| formula | symmetry | system | functional | remark | result |
|---|---|---|---|---|---|
| ordered Sr0.5Ca0.5O2 | C2 | n-type conduction | HSE06+SOC | - | Seebeck coefficient α for a doping density of 1e+18/cm³ at 900 K -748 μV/K; Seebeck coefficient α for a doping density of 1e+19/cm³ at 900 K -550 μV/K; Seebeck coefficient α for a doping density of 1e+20/cm³ at 900 K -352 μV/K; Seebeck coefficient α for a doping density of 1e+21/cm³ at 900 K -164 μV/K |
| ZrOTe | P4/nmm | n-type conduction | r2SCAN+SOC | The undoped crystal's own electrons and holes change the coefficient by 10 μV/K or more up to 10¹⁸ per cm³ at 600 K and up to 10²⁰ at 900 K, and the second set's often at heavier doping and lower temperature too. Those values, of which some even have their sign reversed, hang on the gap, and on giving electrons and holes the same relaxation time. r2SCAN usually makes a gap too narrow. HSE06 gives these bands a gap of 1.03 eV | Seebeck coefficient α for a doping density of 1e+18/cm³ at 900 K 179 μV/K; Seebeck coefficient α for a doping density of 1e+19/cm³ at 900 K -161 μV/K; Seebeck coefficient α for a doping density of 1e+20/cm³ at 900 K -390 μV/K; Seebeck coefficient α for a doping density of 1e+21/cm³ at 900 K -211 μV/K |
| γ-Zn3(PO4)2 | P21/c | electrons | HSE06+SOC | - | Seebeck coefficient α for a doping density of 1e+18/cm³ at 900 K -533 μV/K; Seebeck coefficient α for a doping density of 1e+19/cm³ at 900 K -336 μV/K; Seebeck coefficient α for a doping density of 1e+20/cm³ at 900 K -154 μV/K |
| Y3GaO6 | Cmc21 | hole transport | r2SCAN+SOC | - | Seebeck coefficient α for a doping density of 1e+18/cm³ at 900 K 772 μV/K; Seebeck coefficient α for a doping density of 1e+19/cm³ at 900 K 574 μV/K; Seebeck coefficient α for a doping density of 1e+20/cm³ at 900 K 376 μV/K; Seebeck coefficient α for a doping density of 1e+21/cm³ at 900 K 184 μV/K |
| CaBeB2O5 | P21/c | n-type conduction | HSE06+SOC | - | Seebeck coefficient α for a doping density of 1e+18/cm³ at 900 K -624 μV/K; Seebeck coefficient α for a doping density of 1e+19/cm³ at 900 K -426 μV/K; Seebeck coefficient α for a doping density of 1e+20/cm³ at 900 K -239 μV/K; Seebeck coefficient α for a doping density of 1e+21/cm³ at 900 K -104 μV/K |
| LaZn2PN4 | I-42m | hole transport | HSE06+SOC | - | Seebeck coefficient α for a doping density of 1e+18/cm³ at 900 K 778 μV/K; Seebeck coefficient α for a doping density of 1e+19/cm³ at 900 K 580 μV/K; Seebeck coefficient α for a doping density of 1e+20/cm³ at 900 K 385 μV/K; Seebeck coefficient α for a doping density of 1e+21/cm³ at 900 K 205 μV/K |
| Mo3Se4S2 | P3m1 | holes | HSE06+SOC | - | Seebeck coefficient α for a doping density of 1e+18/cm³ at 900 K 138 μV/K; Seebeck coefficient α for a doping density of 1e+19/cm³ at 900 K 469 μV/K; Seebeck coefficient α for a doping density of 1e+20/cm³ at 900 K 292 μV/K; Seebeck coefficient α for a doping density of 1e+21/cm³ at 900 K 123 μV/K |
| ordered Mg0.5Hg0.5SnAs2 | I-4 | n-type conduction | r2SCAN+SOC | The undoped crystal's own electrons and holes change the coefficient by 10 μV/K or more up to 10¹⁸ per cm³ at 600 K and up to 10¹⁸ at 900 K, and the second set's often at heavier doping and lower temperature too. Those values hang on the gap, and on giving electrons and holes the same relaxation time. r2SCAN usually makes a gap too narrow. HSE06 gives these bands a gap of 0.41 eV | Seebeck coefficient α for a doping density of 1e+18/cm³ at 900 K -87 μV/K; Seebeck coefficient α for a doping density of 1e+19/cm³ at 900 K -101 μV/K |